{"compound": "InAl3As2Sb2", "space_group": "P3m1", "system": "(11-20) surface, 6.4 Å film", "method": "HSE03", "calculated smallest direct gap [eV]": 1.081}
{"compound": "Ga1 N2 Sc1", "space_group": "Cm", "system": "(010)-oriented surface, slab thickness = 5.1 Å", "method": "SG4", "calculated smallest direct gap [eV]": 1.587}
{"compound": "Cu2 Ge1 Hg1 Se2 Te2", "space_group": "Fmm2", "system": "(110)-oriented surface, slab thickness = 8.9 Å", "method": "HSE12", "calculated smallest direct gap [eV]": 0.660}
{"compound": "Mg3S2Se", "space_group": "Immm", "system": "(010) surface, 5.3 Å film", "method": "HISS", "calculated smallest direct gap [eV]": 3.962}
{"compound": "Rh2O3(II)-type indium sesquioxide", "system": "(010)-oriented surface, slab thickness = 5.5 Å", "method": "LDA", "calculated smallest direct gap [eV]": 0.616, "measured": "bulk In2O3 (Ia-3): band gap 2.7 eV"}
{"compound": "In1 N3 Sc2", "space_group": "Pmmn", "system": "(010)-oriented surface, slab thickness = 4.5 Å", "method": "HSE", "calculated smallest direct gap [eV]": 2.694}
{"compound": "Al2 Ga3 Sb5", "space_group": "C2", "method": "GGA-PBEsol", "calculated smallest direct gap [eV]": 0.589, "measured": "Al0.4Ga0.6Sb (alloy, F-43m): band gap 1.16 eV (300 K, cast ingot, p-type 8.6e17 to 2.8e18 cm-3, optical)"}
{"compound": "S1 Te1 Zn2", "space_group": "R3m", "method": "LDA", "calculated smallest direct gap [eV]": 0.160}
{"compound": "K1 P2 Rb1 Zn2", "space_group": "P3̄m1", "system": "(112̄0)-oriented surface, slab thickness = 4.0 Å", "method": "GGA-PBEsol", "calculated smallest direct gap [eV]": 1.434}
{"compound": "Sr2ZnO3", "space_group": "C2/c", "method": "HSE12s", "calculated smallest direct gap [eV]": 4.494}
{"compound": "Ir1 Mg2 Nb1", "space_group": "F4̄3m", "method": "HSE", "calculated smallest direct gap [eV]": 0.969}
{"compound": "Cu2 Se3 Si1", "space_group": "Cc", "method": "PBEsol+U", "calculated smallest direct gap [eV]": 0.728}
{"compound": "Lu1 S3 Y1", "space_group": "Cmcm", "system": "(110)-oriented surface, slab thickness = 7.1 Å", "method": "r2SCAN+rVV10", "calculated smallest direct gap [eV]": 2.123}
{"compound": "Al1 As3 In4 Sb2", "space_group": "Cm", "method": "HSE12", "calculated smallest direct gap [eV]": 0.540}
{"compound": "Hf2 S7 Se1 Zr2", "space_group": "Cm", "system": "two-dimensional (2D) nanosheet, number of layers: 1", "method": "v2-sregTM", "calculated smallest direct gap [eV]": 1.186}
{"compound": "germanium ditelluride (GeTe₂)", "space_group": "C2/c", "system": "(001)-oriented surface, slab thickness = 20.1 Å", "method": "r²SCAN", "calculated smallest direct gap [eV]": 0.616}
{"compound": "Hg3 Mg1 Se1 Te3", "space_group": "R3m", "system": "(112̄0)-oriented surface, slab thickness = 4.5 Å", "method": "r²SCAN", "calculated smallest direct gap [eV]": 1.812}
{"compound": "magnesium iodide (MgI₂)", "space_group": "P3m1", "system": "two-dimensional (2D) nanosheet, number of layers: 1", "method": "GAM", "calculated smallest direct gap [eV]": 3.991}
{"compound": "Au1 K5 P2", "space_group": "R3̄m", "system": "(112̄0)-oriented surface, slab thickness = 11.1 Å", "method": "HSE", "calculated smallest direct gap [eV]": 0.657}
{"compound": "Al5 As3 P2", "space_group": "C2", "method": "HISS+SOC", "calculated smallest direct gap [eV]": 2.853}
{"compound": "As1 Ca2 Cu2 P1", "space_group": "P6̄m2", "system": "(112̄0)-oriented surface, slab thickness = 4.1 Å", "method": "N12-SX", "calculated smallest direct gap [eV]": 1.775}
{"compound": "Sn2S3Te", "space_group": "C2/m", "method": "rev-vdW-DF2", "calculated smallest direct gap [eV]": 0.641}
{"compound": "calcium nitride hydride (Ca₂NH)", "space_group": "Fd3̄m", "system": "(001)-oriented surface, slab thickness = 12.5 Å", "method": "LDA", "calculated smallest direct gap [eV]": 1.525}
{"compound": "Cd4 Mg1 S5", "space_group": "I4̄m2", "system": "(100)-oriented surface, slab thickness = 6.2 Å", "method": "N12-SX", "calculated smallest direct gap [eV]": 2.915}
{"compound": "In2Al2NP3", "space_group": "P3m1", "system": "(11-20) surface, 3.8 Å film", "method": "HSE", "calculated smallest direct gap [eV]": 3.017}
{"compound": "Cd1 Cl6 Cs1 Tl1", "space_group": "P312", "system": "(112̄0)-oriented surface, slab thickness = 13.6 Å", "method": "HISS", "calculated smallest direct gap [eV]": 4.002}
{"compound": "InGa2TeSe2", "space_group": "Cm", "system": "sheet, 1 layer", "method": "HSE06+D3(BJ)", "calculated smallest direct gap [eV]": 2.040, "hole mass (harmonic mean over directions) [m_e]": 0.247}
{"compound": "HfGeO4", "space_group": "P-421m", "method": "r²SCAN", "calculated smallest direct gap [eV]": 3.264}
{"compound": "Sr4O3F2", "space_group": "C2/m", "method": "LDA", "calculated smallest direct gap [eV]": 3.168}
{"compound": "Se1 Te4 Zn5", "space_group": "I4̄m2", "system": "(100)-oriented surface, slab thickness = 8.5 Å", "method": "LDA", "calculated smallest direct gap [eV]": 1.746}
{"compound": "HgZnS2", "space_group": "Pmn21", "system": "(010) surface, 8.0 Å film", "method": "HSE", "calculated smallest direct gap [eV]": 2.324}
{"compound": "Li6UO6", "space_group": "R-3m", "method": "HISS+SOC", "calculated smallest direct gap [eV]": 4.738}